DFT results

* MoNbS₈W₂ in P3m1, (0001) in-plane biaxial strain of -1.5%, no out-of-plane cell relaxation: GFN1-xTB (tight binding) (remark: doubtful: it relaxed to a cell whose proportions differ from the given one's by over 8%) density of states within about 0.4 eV of the Fermi level 0.263 states/eV per atom, energy relative to the unstrained cell 4.901 meV/atom, mean in-plane stress, positive in tension -3.262 GPa
* Cu₃MgO₄ in P3m1: PBEsol density of states within about 0.4 eV of the Fermi level 0.853 states/eV per atom
* AlB₇N₆P₂ in Pm: PBEsol+D3(BJ) density of states within about 0.4 eV of the Fermi level 0.117 states/eV per atom
* AuCoSn2 in P3m1, +1.5% biaxial strain in the (0001) plane, other dimensions held: PBEsol density of states within about 0.4 eV of the Fermi level 0.702 states/eV per atom, energy relative to the unstrained cell 6.426 meV/atom, mean in-plane stress, positive in tension 3.515 GPa
* Cd₃O₆Sn₂Zn in P4mm: PBEsol density of states within about 0.4 eV of the Fermi level 0.089 states/eV per atom
* CN₅Ta₆ in P2/m, at 1.5 GPa: PBE density of states within about 0.4 eV of the Fermi level 0.387 states/eV per atom
* Hf₃NbS₈ in P2/m, +3% [010] uniaxial strain, lateral dimensions fixed: PBE+D3(BJ) (remark: doubtful) density of states within about 0.4 eV of the Fermi level 0.260 states/eV per atom
* AuAg9In2 in Cmmm: LDA density of states within about 0.4 eV of the Fermi level 0.289 states/eV per atom
* Nb₂Se₈SnW in Imm2: PBE+D3(BJ) (remark: doubtful) density of states within about 0.4 eV of the Fermi level 0.582 states/eV per atom
* NbSe₈W₃ in Imm2, at 6 GPa: r2SCAN+rVV10 (remark: doubtful) density of states within about 0.4 eV of the Fermi level 0.245 states/eV per atom
* Co₈MoNb₃ in P-4m2, at 6 GPa: r2SCAN (remark: doubtful: a missing or small moment may come from starting with too little spin, or none) density of states within about 0.4 eV of the Fermi level 1.459 states/eV per atom
* Fe5TiO8 in R-3m, on the lattice of Fe5NiO8: PBE (remark: doubtful) density of states within about 0.4 eV of the Fermi level 1.058 states/eV per atom, spin polarisation near the Fermi level -22.13 %
* B2 MgSc in Pm-3m, started as Pmma: PBE density of states within about 0.4 eV of the Fermi level 1.084 states/eV per atom, energy relative to the CuPt type structure -48.70 meV/atom
* C₅Ti₈ in R-3m, (0001) plane strained biaxially by -2.25%: AM05 density of states within about 0.4 eV of the Fermi level 0.499 states/eV per atom
* PdSiW in Cm, same cell size and shape as WGeSi: PBEsol density of states within about 0.4 eV of the Fermi level 0.602 states/eV per atom
* Ti2NbN3 in Fmmm: r2SCAN density of states within about 0.4 eV of the Fermi level 0.407 states/eV per atom
* Mo₃S₇SeV in Cm, at 4 GPa: r2SCAN (remark: doubtful) density of states within about 0.4 eV of the Fermi level 0.238 states/eV per atom
* ZrWN2 in P3m1: r2SCAN density of states within about 0.4 eV of the Fermi level 0.347 states/eV per atom
* ZrWMo4N6 in P3m1, -3% uniaxial strain along [1-100]: r2SCAN density of states within about 0.4 eV of the Fermi level 0.410 states/eV per atom, energy relative to the unstrained cell 14.31 meV/atom, uniaxial stress, positive in tension -14.69 GPa
* As₃Ga₃N₄Sb₂ in P3m1: rVV10 density of states within about 0.4 eV of the Fermi level 0.349 states/eV per atom
* CoNiSi4 in R-3m, -2.4% biaxial strain in the (0001) plane: PBEsol density of states within about 0.4 eV of the Fermi level 0.187 states/eV per atom, energy relative to the unstrained cell 17.84 meV/atom, mean in-plane stress, positive in tension -9.359 GPa
* α-AgF2 in Pbca: LDA density of states within about 0.4 eV of the Fermi level 0.663 states/eV per atom
* Hf₃N₆Ti₂Zr in Pm, (001) plane strained biaxially by -0.75%: PBE density of states within about 0.4 eV of the Fermi level 0.367 states/eV per atom, energy relative to the unstrained cell 1.863 meV/atom, mean in-plane stress, positive in tension -3.520 GPa
* C₃N₃NbTi₅ in P3m1: PBE density of states within about 0.4 eV of the Fermi level 0.337 states/eV per atom
* NiPtSi₂ in Pm, +4.5% shear deformation between [100] and [010]: PBEsol density of states within about 0.4 eV of the Fermi level 0.241 states/eV per atom, energy relative to the unstrained cell 8.672 meV/atom, shear stress 4.759 GPa
* NbO₁₀Ti₅ in Amm2: r2SCAN density of states within about 0.4 eV of the Fermi level 0.517 states/eV per atom
* Bi₂NbO₆ in Pbca, at 20 GPa: PBEsol density of states within about 0.4 eV of the Fermi level 0.338 states/eV per atom
* Cu₆FeGeS₈ in F-43m, at 10 GPa: LDA density of states within about 0.4 eV of the Fermi level 0.533 states/eV per atom, spin polarisation near the Fermi level 1.42 %
* TaNbCo4 in R-3m, spins ferromagnetic: r2SCAN density of states within about 0.4 eV of the Fermi level 0.985 states/eV per atom, spin polarisation near the Fermi level 1.49 %, largest spin moment on one atom 1.430 μB
* C₂NZr₃ in P6₃22: PBEsol density of states within about 0.4 eV of the Fermi level 0.313 states/eV per atom
* cubic ReO3 in Pm-3m: rSCAN density of states within about 0.4 eV of the Fermi level 0.223 states/eV per atom
* Ag₁₀KY in P6/mmm: PBEsol density of states within about 0.4 eV of the Fermi level 0.414 states/eV per atom